DFT results

Sc3Ru2Ni [P4/mmm], (110) surface, 6.7 Å film; PBEsol; density of states within about 0.2 eV of the Fermi energy 0.827 states/eV per atom
Cd3Zn2SSe4 [Cm, #8], neutral interstitial zinc, supercell size: 30 atoms, reference: pure elements; rMS-RPBEl (remark: doubtful: it includes the strain energy of another functional's geometry); formation energy E_f 2.32 eV
CuIn3 [P21/m], (010) surface, 7.9 Å film; r2SCAN (remark: doubtful); density of states within about 0.2 eV of the Fermi energy 0.439 states/eV per atom
6R-calcium disilicide (11-20) [R-3m, #166], film thickness 7.7 Å; r2SCAN; density of states within about 0.2 eV of the Fermi energy 0.267 states/eV per atom
Sc3Cu4Si2 (10-10) [P-62m, #189], film thickness 11.0 Å; PBEsol; specific surface energy 1.98 J/m^2
Rb2KOCl (110) [Cmcm, #63], film thickness 7.9 Å; PBEsol; IP 1.87 eV
α-Sr2VO4 (100) [I4/mmm, #139], film thickness 7.6 Å; MACE-MPA-0 (machine-learned potential); specific surface energy 0.83 J/m^2
Au3Ag2 (110) [I4/mmm, #139], film thickness 4.0 Å; r2SCAN; specific surface energy 1.06 J/m^2